Within r2SCAN, an O atom (bonded to 2 Ga and 1 Zn; 2.93 Å from the defect) at interstitial H (charge -1; as H on metal; nearest metals Ga at 1.6 Å, In at 2.3 Å, Zn at 2.7 Å, Ga at 3.0 Å and Ga at 3.0 Å) in amorphous InGaZnO4 of low density (4.75 g/cm³) (remark: such values missed their lab check; a learned potential made the glass; usually not the lowest form at this charge; includes a lasting rearrangement of the glass) is found to have a C_Q (e²qQ/h) of ¹⁷O of -5.58 MHz and an asymmetry ηQ of the quadrupole coupling tensor of 0.81.
The reaction O-HfCl3* + NH3 → O-HfCl2(NH2)* + HCl (co-reactant's ligand exchange; following O-H* + HfCl4 → O-HfCl3* + HCl; the grafted Hf is bonded to one O and one OH of the surface) on SiO2(101) surface (α-cristobalite) bearing 4.9 OH/nm² as single silanols (A = 1.63 nm² per surface cell) was studied in r2SCAN+rVV10, where its ZPE correction to the adsorption energy of the unreacted adsorbed state equals 0.13 eV and its difference in zero-point energy between the separated products and the separated reactants (products minus reactants) equals -0.10 eV.
As on a lattice site next to Se on a lattice site (AsSi–SeSi) in Si (total magnetic moment 0 μB for q = +1 and 1 μB for q = 0) was studied in r2SCAN (remark: depends on the cell's size; such barriers missed their lab check, and real ones can be far lower), where its electron capture barrier from Marcus theory (initial charge state +1) equals 0.08 eV.
CCHCHCC* on Ru(10-11) was studied in RPBE//rev-vdW-DF2 (remark: the same calculation in rev-vdW-DF2 missed its lab check), where its formation energy ΔEf with respect to gaseous CH4 and H2 equals 6.09 eV.